compound; system; theory; remark; isotropic ¹⁷⁷Hf hyperfine coupling a [MHz]; axial ¹⁷⁷Hf hyperfine coupling b (A∥ = a + 2b) [MHz]
baddeleyite-type hafnia; W_Hf–Mg_Hf complex, charge -1, spin 1/2, about C1 symmetry, nucleus: Hf with 7 O at 2.04 to 2.23 Å, 3.42 Å from the atom with the most spin; PBEsol on HSE06 geometries; "hardly checked against measurements for such a metal; the isotropic part lacks core polarization"; 25.7; 0.91